DFT results

PET-MAD-S 1.6 (machine-learned potential) run on AlGaInP3 (#36) finished: ΔHf = -0.52 eV per atom
r²SCAN+D3(BJ) run on Na2N2C2SO (#6) finished: ΔHf = -0.73 eV per atom
DFT-PBEsol run on Pd2ZrCeSb2 (#164) (remark: not the ground state) finished: ΔHf = -0.87 eV per atom
DFT-r2SCAN run on Zr3SeS2H3Cl3 (#8) (remark: doubtful: it includes the strain energy of another functional's geometry) finished: ΔHf = -1.51 eV per atom
PET-OMat-S (machine-learned potential) run on VCu2LiSe2S2 (#3) finished: ΔHf = -0.72 eV per atom
DFT-HSE06 run on Ni4AlCa (#216) finished: ΔHf = -0.12 eV per atom
DFT-PBEsol run on InCoRuSc (#216) finished: ΔHf = -0.24 eV per atom
DFT (LDA) run on fluorite-type SnO2 (#225) finished: ΔHf = -1.62 eV per atom; vs experimental value: SnO2 (P42/mnm): formation enthalpy = -577.6 kJ/mol (298 K)